DFT results

With PBEsol, we obtain for Ni<sub>2</sub>ZnSb (Fm-3m) a minimum optical phonon frequency ω<sub>min</sub> at the Γ point (imaginary modes negative) of 120.9 1/cm.

With r2SCAN, we obtain for GaAl<sub>2</sub>P<sub>3</sub> (I-4m2) a minimum optical phonon frequency ω<sub>min</sub> at the Γ point (imaginary modes negative) of 104.3 1/cm, an average κ<sub>L</sub> at room temperature of 47.15 W/m·K, a lattice thermal conductivity perpendicular to the c axis at room temperature of 53.08 W/m·K and an average κ<sub>L</sub> at room temperature (isotopically pure) of 48.29 W/m·K.

With r2SCAN, we obtain for InGa<sub>5</sub>Sb<sub>6</sub> (P3m1) a minimum optical phonon frequency ω<sub>min</sub> at the Γ point (imaginary modes negative) of 27.60 1/cm.

With HSE06, we obtain for HfTiN2S (I4mm) (-1% biaxial strain in the (001) plane) a minimum optical phonon frequency ω<sub>min</sub> at the Γ point (imaginary modes negative) of 51.39 1/cm.

With PBEsol, we obtain for CdHg2S3 (P3m1) a minimum optical phonon frequency ω<sub>min</sub> at the Γ point (imaginary modes negative) of 23.64 1/cm.

With PET-MAD-S 1.6+D3(BJ) (machine-learned potential), we obtain for NaAsTe2 (R3m) a minimum optical phonon frequency ω<sub>min</sub> at the Γ point (imaginary modes negative) of 74.10 1/cm.

With PBEsol, we obtain for ordered Hf<sub>0.5</sub>Zr<sub>0.5</sub>O<sub>2</sub> (P2<sub>1</sub>/m) a minimum optical phonon frequency ω<sub>min</sub> at the Γ point (imaginary modes negative) of 20.26 1/cm.

With PBEsol, we obtain for YPd<sub>5</sub>Sn (P4/mmm) a minimum optical phonon frequency ω<sub>min</sub> at the Γ point (imaginary modes negative) of 99.94 1/cm, a phonon-limited basal-plane resistivity at room temperature of 7.055 μΩ cm, a phonon-limited resistivity along the c axis at room temperature of 8.044 μΩ cm, an electron-phonon coupling constant λ of 0.094 and an electron mean free path at room temperature of 35.99 nm.

With PBEsol, we obtain for ordered Ta<sub>2</sub>Ga<sub>0.5</sub>Al<sub>0.5</sub>C (P-6m2) a minimum optical phonon frequency ω<sub>min</sub> at the Γ point (imaginary modes negative) of 63.47 1/cm, a phonon-limited basal-plane resistivity at room temperature of 11.76 μΩ cm, a phonon-limited resistivity along the c axis at room temperature of 59.31 μΩ cm, an electron-phonon coupling constant λ of 0.375 and an electron mean free path at room temperature of 8.730 nm.

Calculations on ordered CGe<sub>0.5</sub>Si<sub>4.5</sub> (P3m1) with r2SCAN yield a minimum optical phonon frequency ω<sub>min</sub> at the Γ point (imaginary modes negative) of 70.83 1/cm.

Calculations on lead monoxide (P6<sub>3</sub>mc) with rVV10 yield a minimum optical phonon frequency ω<sub>min</sub> at the Γ point (imaginary modes negative) of 18.87 1/cm.

With Stillinger-Weber (force field), we obtain for ordered Cd<sub>0.5</sub>Hg<sub>0.25</sub>Zn<sub>0.25</sub>Se (Cm) ((001)-plane biaxial strain: -1.6%) a minimum optical phonon frequency ω<sub>min</sub> at the Γ point (imaginary modes negative) of 58.52 1/cm.